DFT results

LAK on r2SCAN geometries predicts that an O atom (bonded to 2 In and 1 Ga; 3.32 Å from the defect) at interstitial H (charge -1; as H on metal; nearest metals In at 1.8 Å, Ga at 2.7 Å, In at 2.8 Å, Ga at 2.9 Å and Ga at 3.1 Å) in amorphous ternary oxide containing indium and gallium in a mole ratio of 1 to 1 (remark: such values missed their lab check; a learned potential made the glass; usually not the lowest form at this charge) has an oxygen-17 quadrupolar coupling C_Q of 5.14 MHz.
LAK on r2SCAN geometries gives an O atom (bonded to 2 In and 1 Zn; 3.94 Å from the defect) at interstitial H (charge -1; as H on metal; nearest metals In at 1.8 Å, Zn at 2.1 Å, In at 2.8 Å, Ga at 3.1 Å and Zn at 3.3 Å) in amorphous InGaZnO4 generated with a cooling rate of 270 K/ps (remark: such values missed their lab check; a learned potential made the glass; usually not the lowest form at this charge; includes a lasting rearrangement of the glass) an oxygen-17 quadrupolar coupling C_Q of 4.83 MHz.
LAK on r2SCAN geometries gives an O atom (bonded to 3 In; 3.98 Å from the defect) at interstitial H (charge -1; as a hydroxyl; nearest metals In at 2.7 Å, In at 2.8 Å, In at 2.8 Å, Ga at 2.9 Å and Zn at 3.3 Å) in amorphous In-Ga-Zn oxide (In:Ga:Zn = 3:1:2) (remark: such values missed their lab check; a learned potential made the glass; it may ionize in a larger cell; metals trap two of the electrons, and in HSE06 such forms are almost never as stable as charge +1) an oxygen-17 quadrupolar coupling C_Q of 4.06 MHz.
r2SCAN gives an O atom (bonded to 2 In, 1 Ga and 1 Zn; 3.39 Å from the defect) at interstitial H (charge -1; as H on metal; nearest metals Zn at 1.6 Å, In at 2.1 Å, Ga at 2.7 Å, In at 2.8 Å and In at 3.3 Å) in amorphous In-Ga-Zn oxide (In:Ga:Zn = 2:2:1) (remark: such values missed their lab check; a learned potential made the glass; usually not the lowest form at this charge; includes a lasting rearrangement of the glass) an oxygen-17 quadrupolar coupling C_Q of 2.12 MHz and an electric field gradient asymmetry parameter of 0.35.
r2SCAN predicts that an O atom (bonded to 2 In and 2 Zn; to 3 In and 2 Zn without the defect; 2.84 Å from the defect) at an O vacancy holding one H (charge -1; as H on metal; the missing O was bonded to 1 In and 3 Zn; nearest metals Zn at 2.0 Å, Zn at 2.1 Å, Zn at 2.4 Å, In at 2.5 Å and Zn at 3.1 Å) in amorphous ternary oxide containing indium and zinc in a mole ratio of 1 to 3 (remark: such values missed their lab check; a learned potential made the glass; it may ionize in a larger cell; metals trap two of the electrons, and in HSE06 such forms are almost never as stable as charge +1; includes a lasting rearrangement of the glass) has an oxygen-17 quadrupolar coupling C_Q of 1.59 MHz and an electric field gradient asymmetry parameter of 0.39.
LAK on r2SCAN geometries gives an O atom (bonded to 2 Ga and 1 Zn; 3.89 Å from the defect) at interstitial H (charge -1; as H on metal; nearest metals In at 2.0 Å, In at 2.1 Å, In at 2.3 Å, Zn at 2.8 Å and Ga at 3.4 Å) in amorphous In-Ga-Zn-O (In:Ga:Zn = 5:1:3) (remark: such values missed their lab check; a learned potential made the glass; usually not the lowest form at this charge) an oxygen-17 quadrupolar coupling C_Q of 3.79 MHz.
HSE06 on r2SCAN geometries gives an O atom (bonded to 3 In; 2.97 Å from the defect) at an O vacancy (charge +2; the missing O was bonded to 4 In; nearest metals In at 2.5 Å, In at 2.6 Å, In at 2.6 Å, In at 2.8 Å and In at 3.3 Å) in a-In2O3 (remark: such values missed their lab check; a learned potential made the glass) an oxygen-17 quadrupolar coupling C_Q of 3.74 MHz.
r2SCAN gives an O atom (bonded to 2 In and 1 Zn; 2.76 Å from the defect) at interstitial H (charge -1; as H on metal; nearest metals Zn at 1.7 Å, Zn at 1.7 Å, In at 2.7 Å, In at 3.2 Å and Zn at 3.4 Å) in amorphous In-Ga-Zn oxide (In:Ga:Zn = 2:1:2) (remark: such values missed their lab check; a learned potential made the glass; usually not the lowest form at this charge) an oxygen-17 quadrupolar coupling C_Q of 5.75 MHz and an electric field gradient asymmetry parameter of 0.70.